Computed values

formula, system, functional, remark, result
Zn-on-Al substitutional defect near the amorphous Al2O3/amorphous InGa3Zn2O8 heterointerface, "within a-Al2O3, 2.0 Å beyond interface 2, first shell of 4 O", HSE06, one site in one model; a metastable level; this method missed its lab check; includes rebonding, "E − E_V of amorphous InGa3Zn2O8 for the vertical 0 → -1 transition 3.41 eV; ionic relaxation energy in charge state -1 after a vertical transition from charge state 0 1.87 eV; offset ΔQ of the potential energy minima in the configuration coordinate diagram, 0/-1 9.1 amu^½ Å"
Al(CH3)3 adsorbed on Al-terminated Al3Ti(110) precovered with 10.0 Cl per nm², 1.4 nm² cell, rev-vdW-DF2, the surface itself rearranges; the layer has a lower arrangement that the search missed; may include a further rebuilding of the surface, net adsorbate charge (Bader partitioning of the electron density) 0.01 e; ΔΦ (after minus before adsorption) 0.27 eV; highest harmonic vibrational frequency of the adsorbate 3001 cm-1